First-principles data

InLaSe3 (space group P4mm, #99) was studied in r²SCAN+rVV10, where its formation energy equals -1.41 eV/atom.
Within r²SCAN+U, Fe2TmBaO5 (space group Pmma, #51) is found to have a shear modulus of 63 GPa and a Young's modulus of 166 GPa.